DFT results

Within MACE-MPA-0+D3(BJ) (machine-learned potential), BrI3La2O4Sb2 (I4mm) is found to have a lowest optical phonon at the zone centre (negative if imaginary) of -132.9 cm⁻¹.